DFT results

Crystal & Symmetry & System & Method & Remark & Result \\
\hline
the gas-phase reaction Cu3I3 → 3 CuI & - & - & PBE0-D3(BJ) & not checked against measurements & enthalpy change of dissociation at 298 K 510.6 kJ/mol; reaction entropy at 298 K and 1 bar 309 J/(mol K) \\
clean (0001)-oriented α-Al₂O₃ surface & - & Cl atom (bonded to Al of the surface) of reacted HCl (split into Cl (on Al) and H (on O)), surface coverage 0.73 nm⁻² & r2SCAN+rVV10 & other products may be lower & Cl–Al(surf) bond length 2.12 Å; z coordinate relative to the highest non-hydrogen atom of the slab without adsorbate 2.7 Å \\
Ca-doped tetragonal (P42/nmc) HfO₂ with Ca on 3.12% of cation sites and compensating vacancies on 1.56% of O sites & - & on a (001) polar-phase template at -2% epitaxial strain, in its own energetically favored orientation, one Hf₃₁CaO₆₃ quasirandom configuration & r2SCAN+rVV10 & - & crystal density 10.608 g/cm^3; effective IR-active phonon frequency 194 cm⁻¹ \\
Y2Au2Sn & P42/mnm & r2SCAN structure & LAK & - & G/A (ballistic) across (001) 0.373 ×10¹⁵ S/m²; G/A (ballistic) across (100) 0.195 ×10¹⁵ S/m²; G/A (ballistic) across (110) 0.197 ×10¹⁵ S/m²; G/A (ballistic) across (101) 0.324 ×10¹⁵ S/m²; G/A (ballistic) across (111) 0.299 ×10¹⁵ S/m² \\
TaH3 adsorbed on Si-terminated TaSi2(10-12) & - & - & optB88-vdW//rev-vdW-DF2 & the same calculation in rev-vdW-DF2 missed its lab check; the surface itself rearranges & E_form (ref. Ta(s), H₂(g)) -0.52 eV \\
NiCl₂(101̄4) with a single extra NiCl₂ formula unit & - & reaction Ni(PMe3)* + PMe3(g) → Ni(PMe3)2* at the added Ni atom (originally bonded to 4 Cl), 1.44 nm² supercell & HSE06-D3(BJ)//r2SCAN+rVV10 & not checked against measurements; another spin state is close in energy & ΔE of ligand uptake -1.16 eV \\
gaseous BCl3(SMe2) & - & name: trichloro(dimethyl sulfide)boron & ωB97M-V without VV10//ωB97X-D3(BJ) & not checked against measurements & mean static electronic polarisability 15.4 Å^3 \\
wurtzite ZnO & - & N at the O position adjacent to a vacancy on the Zn sublattice, ground-state structure at each charge state q & DFT-HSE06 & not checked against measurements & defect relaxation volume in charge state -2 at EF = E_VBM 3.6 Å^3; relaxation volume (charge state -2, electron reservoir at the CBM) -1.6 Å^3; dΔE_f/dε for (001) in-plane biaxial strain (positive in tension), q = -2, εF = 0 at the VBM -19 meV/%; dE_f/dε for uniaxial stress ∥ [100] (ε > 0 in tension, q = -2, EF = E_VBM, min. over orientations) -19 meV/%; upper limit over orientations of the formation energy vs. tensile strain slope, uniaxial stress along [100], charge -2, Fermi energy at the valence band edge 1 meV/% \\
HfSiO₄ glass & - & one Ar atom, at the minimum-energy site of one simulation cell, centre 3.32 Å from the closest atom of the guest-free glass, closest contact Ar···O = 3.37 Å & r2SCAN+rVV10 & not checked against measurements; a learned potential made the glass & solution energy (relative to the free gas, negative if bound) -0.32 eV; zero-point energy correction to the solution energy 0.01 eV \\
GaP & F4̄3m & [111] tensile deformation with full transverse and shear relaxation & DFT-r2SCAN & - & strain perpendicular to both the pulling direction and [11̄0] at 15% axial extension -1.4 %; strain perpendicular to both the pulling direction and [11̄0] at 17.5% axial extension -1.3 % \\
the gas-phase dissociation RhCp(C2H4) → Rh(C2H4) + Cp & - & - & PBE0-D3(BJ)//ωB97X-D3(BJ) & not checked against measurements & BDE at 0 K 3.14 eV \\
zinc-blende InP & - & C at the In position, uncharged, unpaired electrons: 1, C shifted off its ideal site & DFT-r2SCAN & - & carbon–phosphorus separation (3 closest P atoms neighbouring C or its initial position) 1.86 Å; C–P bond-stretching force constant k (3 closest P among the neighbours of C and of its original site) 8.6 eV/Å²; 4th shortest C···P contact distance among P atoms adjacent to C or to its initial position 3.12 Å; k_stretch(C–P) for the 4th closest P to C among those adjacent to it or to its initial site 0.0 eV/Å² \\
IrH(ad) + H(ad) → Ir(ad) + H₂(ad) on IrSi(011) (Si termination, b < a < c) & - & - & harmonic transition-state theory on r2SCAN+rVV10//rev-vdW-DF2 & the same calculation in rev-vdW-DF2 missed its lab check on barriers; a stray imaginary mode, so a lower structure may lie near; a lower minimum lies just before the saddle; no saddle was found on the path & base-10 logarithm of the per-site forward rate constant in s⁻¹ at 200 °C and unit coverages 2.7; base-10 logarithm of the per-site forward rate constant in s⁻¹ at 300 °C and unit coverages 5.1; base-10 logarithm of the per-site forward rate constant in s⁻¹ at 400 °C and unit coverages 6.9 \\
a-InGaZnO (In:Ga:Zn = 10:1:1) & - & Ga atom (with a share of the trapped electrons; neighbours O at 1.84, 1.89 and 1.92 Å; nearest metal In at 2.57 Å; 2.71 Å from the defect) at interstitial H (charge -1; as a hydroxyl; nearest metals In at 2.6 Å, Ga at 2.7 Å, In at 2.7 Å, In at 3.1 Å and Zn at 3.2 Å) & DFT-r2SCAN & a learned potential made the glass; metals trap two of the electrons, and in HSE06 such forms are almost never as stable as charge +1; includes a lasting rearrangement of the glass & defect-induced increase in the s-electron population of the atom's sphere 0.08 \\
single gas-phase pair of neutral Ti and Kr atoms & - & pair potential normalized to the Coulomb repulsion of the bare nuclei, lowest electronic state obtained & scalar-relativistic r2SCAN & not checked against measurements; r2SCAN's free Ti atom has a configuration that isn't the lowest in CCSD(T) & screening function at r = 2.6 Å 5.13e-05; screening function at r = 2.8 Å 1.97e-05; screening function at r = 3 Å 4.68e-06 \\
an O vacancy with added 2 H near the interface of amorphous Al2O3 on amorphous InGaZn4O7 & - & 6.4 Å into the amorphous InGaZn4O7 from interface 1 & HISS & one site in one model; a lower structure may be missing; the passivant doesn't stay bonded at the defect; includes a wider rearrangement of the stack; not checked against measurements & E_reaction (passivation, H₂ reservoir) at EF = E_midgap of amorphous InGaZn₄O₇, negative for exothermic -3.46 eV \\